First-principles data

Q: What does unimolecular rate theory on CCSD(T)//PBE0-D3(BJ) give for gaseous IrI3 (10 Pa in a N2 background of 100 Pa) (remark: the same calculation in ωB97M-V missed its lab check on main-group rates; the program warned about an electronic state; a ground state's spin is unsure; spin-orbit coupling is treated only roughly)?
A: The log10 of an upper bound on the summed rates of all one-step unimolecular decomposition channels in s⁻¹ at 100 °C is -3.8, the log10 of an upper bound on the summed rates of all one-step unimolecular decomposition channels in s⁻¹ at 200 °C is -0.8, the log10 of an upper bound on the summed rates of all one-step unimolecular decomposition channels in s⁻¹ at 300 °C is 1.0, the log10 of an upper bound on the summed rates of all one-step unimolecular decomposition channels in s⁻¹ at 400 °C is 2.2 and the temperature at which the upper bound on the total single-step unimolecular decomposition rate constant reaches 0.01 s⁻¹ is 155 °C.

Q: What does r²SCAN + SOC + Boltzmann transport with a constant mean free path give for rhombohedral LuHCl (space group R-3m, No. 166) (structure optimized with r2SCAN) (remark: not checked against measurements; without dispersion, so weakly bound layers or chains may lie too far apart)?
A: The transverse ordinary magnetoresistance Δρ/ρ0 (three-axis mean, B × mean free path = 100 T·nm) is 0.95 %, the transverse ordinary magnetoresistance Δρ/ρ0 (three-axis mean, B × mean free path = 1000 T·nm) is 63 %, the longitudinal orbital magnetoresistance Δρ/ρ at Bℓ = 100 T nm, averaged over three axes is 0.13 % and the longitudinal orbital magnetoresistance Δρ/ρ at Bℓ = 1000 T nm, averaged over three axes is 2.0 %.

Task: estimate the r²SCAN+rVV10//rev-vdW-DF2 result for bond cleavage in MoO2Cl2* forming MoOCl2* + O* on Si-terminated tetragonal MoSi2(112) after preadsorption of 7.3 O atoms nm⁻² (cell cross-section 1.24 nm^2) (remark: the same calculation in rev-vdW-DF2 missed its lab check on clean surfaces' barriers; the surface itself rearranges; an adsorbed state may be short-lived; it may split as it lands; the layer has a lower arrangement that the search missed; may include a further rebuilding of the surface; only an estimate, as no saddle converged).
Answer: barrier height from the adsorbed reactant to the transition state 0.33 eV

Q: What does rev-vdW-DF2 give for the cleavage of surface-bound acetylacetonate into adsorbed CH3C(O)CHC(CH2)O and one hydrogen adatom on the (211) face of Rh (acac: acetylacetonate)?
A: The C-H separation at the saddle point for the dissociating bond is 1.45 Å, the magnitude of the TS imaginary frequency with the slab atoms held fixed is 862 1/cm, the net atomic Bader charges summed over the adsorbate in the transition state is -0.61 e and the E_ZPE(TS) − E_ZPE(IS) is -0.15 eV.

Task: estimate the RPBE on r²SCAN+rVV10 geometries result for single Co atom on freestanding pristine monolayer MoSe2 in the 1H phase (remark: the same calculation in r2SCAN+rVV10 missed its lab check).
Answer: −ΔE_ads at the most stable site, relative to the free atom 1.58 eV and transition-state energy for penetration relative to the free atom -0.77 eV

Q: What does r²SCAN + Kubo-Greenwood on PBEsol geometries give for randomly placed interstitial B atoms in Ru (space group P63/mmc) (12.0 per 100 lattice sites, atoms at rest, averaged over directions) (remark: not checked against measurements)?
A: The residual electrical resistivity is 39.4 uOhm cm and the ratio of residual resistivity ρ0 to defect content is 3.3 μΩ cm per % of sites.

Q: What does PBEsol on rescaled r²SCAN geometries give for the O-S pair (interstitial O and S off-centre on a vacant Al site) in cubic aluminum (space group Fm-3m, No. 225) (supercell with 108 lattice sites) (remark: not checked against measurements; takes r2SCAN's k-mesh correction, which is too large for this functional; may include binding to the vacancy beside S)?
A: The binding energy of the lowest-energy configuration found (positive = attractive) is 0.266 eV.

Q: What does DD-RSH-CAM give for interstitial H in FeSi-type RuSi (space group P213) (remark: an unsure finite-size correction; spin-orbit coupling matters here, and is left out; a less sure level; may be too deep; this method missed its lab check)?
A: The (1+/0) level relative to the valence band maximum is 0.32 eV and the (1+/0) level's depth below the conduction band minimum is 0.15 eV.